Al(C2H5)F(a) → AlF(a) + C2H5(a) at the Al-terminated Ni2Al3(10-11) surface | harmonic transition-state theory on optB88-vdW//rev-vdW-DF2 (remark: the same calculation in rev-vdW-DF2 missed its lab check on barriers; the barrier may be too low, as DFT didn't follow the whole path) | base-10 logarithm of the forward reaction rate constant in s⁻¹ at 200 °C 8.2 | base-10 logarithm of the forward reaction rate constant in s⁻¹ at 300 °C 8.9 | base-10 logarithm of the forward reaction rate constant in s⁻¹ at 400 °C 9.5 | log₁₀(k_−1/s⁻¹), reverse step, per site with θ = 1 for each reacting adsorbate, T = 300 °C 5.5
amorphous mixed oxide of indium, gallium and zinc in the atomic proportions 3:2:1, Zn atom (neighbours O at 1.92, 1.97, 1.97 and 2.14 Å; nearest metal Zn at 2.98 Å), defect-free, quenched sample 3 | r²SCAN ΔSCF (remark: not checked against measurements; a learned potential made the glass) | Zn 2p core-level shift (CLS) from the mean Zn binding energy in the pristine film -0.10 eV
a single S adatom on bare InP(110) | rev-vdW-DF2 (remark: the same calculation in r2SCAN+rVV10 missed its lab check on barriers; probably depends on the cell's size) | activation energy for surface diffusion by hopping, second-lowest-barrier direction 0.826 eV
H-decorated O vacancy close to the interface of GeO2 on Ge(001), 0.4 Å into the amorphous GeO2 from interface 1 | HSE06 hybrid DFT (remark: one site in one model; the passivant doesn't stay bonded at the defect; this method missed its lab check) | Fermi contact coupling of 73Ge at the atom carrying the most spin, charge state +2 -187.7 MHz
the reaction Ru(CH2CHCHCH2)(PhEt)* → Ru(PhEt)* + CH2CHCHCH2* on Ru(0001) precovered with 3.8 NH per nm², 1.59 nm² cell, PhEt: ethylbenzene | harmonic transition-state theory on rev-vdW-DF2 (remark: this method missed its lab check on clean surfaces' barriers; the barrier may be far too high, as the path may not begin at the reactant's lowest pose; DFT didn't follow the whole path; may be too fast, as any rise to the separated fragments isn't counted) | common logarithm of the reaction probability per surface collision from the gas phase at 300 °C, layer blocking not included 0.0
gas-phase abstraction Ru(cod)(CO)3 + NH2 → Ru(cyclo[CH2CH2CHCHCH2CHCHCH])(CO)3 + NH3, cod: 1,5-cyclooctadiene | PW6B95-D3(BJ)//ωB97X-D3(BJ) (remark: the same calculation in ωB97M-V missed its lab check on activation energies) | enthalpy of activation at 298 K (doublet pathway, from separated reactants) 0.2 kJ/mol
Si2Cl6* → SiCl2SiCl3* + Cl* on Ni-precovered, Si-terminated NiSi2(111) (15.6 Ni/nm²), 1.15 nm² cell | rev-vdW-DF2 (remark: the saddle is mainly another motion than the bond's breaking) | TS Si···Cl distance (bond cleavage) 2.10 Å | TS imaginary mode frequency with a frozen slab (absolute value) 76 cm⁻¹ | Bader charge on the adsorbate in the transition state (net) -0.22 e | ZPVE correction to the forward barrier height -0.01 eV
(101) surface of α-cristobalite SiO2 with 4.9 Q³ silanols per nm², reaction O-H* + SiCl4 + NMe3 → O-SiCl3* + NMe3·HCl (first ligand exchange), 1.63 nm² cell | r²SCAN+rVV10 (remark: not checked against measurements) | E_ads of both molecules co-adsorbed before reaction, negative when bound -1.34 eV | net energy change from isolated reactants to isolated products -1.19 eV | energy of reaction ΔE_r at the most favourable site studied (reactants and products both separated) -1.32 eV | energy change on going from infinitely separated reactants to surface-bound products, before any desorb -2.59 eV | energy of desorption of the volatile reaction product 1.40 eV
Zn at the fcc Ir Σ9 (114)[1-10] symmetric tilt GB, one solute atom per 1.25 nm² | GGA-PBEsol (remark: only its sign in r2SCAN was checked against measurements; the parted cell's thin grains changed as it relaxed) | change in ideal work of separation per segregant atom, Rice-Wang thermodynamic model, segregant remaining at its as-fractured site (negative if embrittling) -0.66 eV
hydroxylated α-Al2O3(0001) surface with 15.3 bridging OH groups per nm², band of the bend of OH bonded to two Al (the 2nd highest in wavenumber of 4 such; one mode per cell) at the reacting site after the step O-SiMe3* + ZnEt2 → O-ZnEt* + SiMe3Et (earlier: SiMe3(NMe2) binds at O-H and loses NMe2 as HNMe2), 1.4 nm² cell | rev-vdW-DF2 (remark: such values missed their lab check in r2SCAN+rVV10; the product may have lower forms) | harmonic vibrational wavenumber ν̃ 930 cm⁻¹
4H-SiC, F-on-C substitution paired with an As-on-Si substitution (FC–AsSi), 4H polytype, charge +1, spin 1/2, on the hexagonal site of Si and the quasi-cubic site of C, about C1 symmetry | HSE06 hybrid DFT | spin population summed over all As atoms 0.07 electrons | spin population summed over all C atoms 0.24 electrons | spin population summed over all F atoms 0.07 electrons | spin population summed over all Si atoms 0.63 electrons
interstitial oxygen near the SiO2-on-Si0.75Ge0.25(001) interface, Si0.75Ge0.25 strained to Si, 1.9 Å into the amorphous SiO2 from interface 1, bonded to 1 Ge + 2 Si at charge +1, bonded to 2 Si at charge -2 | HSE06 hybrid DFT (remark: one site in one model; one charge is only metastable; not converged with the cell's size; this method missed its lab check) | trap energy E_T − E_V for the -1/-2 transition, with respect to the a-SiO2 valence band 5.12 eV | separation between the amorphous SiO2 conduction-band edge and the -1/-2 trap level, E_C − E_t 2.36 eV
the aqueous cleavage of the Si-Si bond of Si(OH)F-Si on an edge of a ten-atom cage cut from silicon and capped with H, as on a (100) face (a cluster model of silicon) by HF2⁻ with NH4⁺, 3 further explicit waters, etchant at 1 mol/L, its parts already together, associative path | ωB97M-V/SMD//B3LYP-D4 (remark: this method missed its lab check; in ωB97M-V/SMD it lies below a neighboring minimum, so is no barrier from that side) | ΔG‡ of TS3 (step with 2 H transfers) with respect to the separated reactants at 25 °C 30.5 kJ/mol
Rh (space group Fm-3m), dissolved K | RPBE on r²SCAN geometries (remark: the same calculation in r2SCAN missed its lab check on differences between solutes) | equilibrium activation energy for diffusion by the vacancy mechanism, relative to its most stable site 2.65 eV
rutile GeO2, Ni-on-Ge substitution (NiGe), net spin 1 μB at charge -1 and 2 μB at charge -2 | r2SCAN meta-GGA (remark: such values missed their lab check) | relaxation energy in charge state -1, from the equilibrium geometry of charge state -2 0.89 eV | Huang–Rhys factor for lattice relaxation after the charge-state change -2 → -1, evaluated in charge state -1 12 | effective vibrational energy ħΩ of the charge -1 state along the -1/-2 configuration coordinate 65 meV | relaxation energy in charge state -2, from the equilibrium geometry of charge state -1 0.94 eV | Huang–Rhys factor for lattice relaxation after the charge-state change -1 → -2, evaluated in charge state -2 13 | effective vibrational energy ħΩ of the charge -2 state along the -1/-2 configuration coordinate 65 meV
HNMe2 adsorbed on a free monolayer of MoSe2, coverage 0.66 per nm², intact | r²SCAN+rVV10 | shortest non-bonded adsorbate N to surface Se distance 3.24 Å